First-principles data

- Ba₂Cd₂BiAsF₂ in P2₁/m, No. 11, (2,2) superlattice: PBE mean distance from Bi to its 4 nearest neighbours 3.013 Å, mean distance from As to its 4 nearest neighbours 2.833 Å
- Pd₄BiAs₂PBr₄ in P1, No. 1, (2,2) superlattice: PBE mean distance from Bi to its 4 nearest neighbours 2.766 Å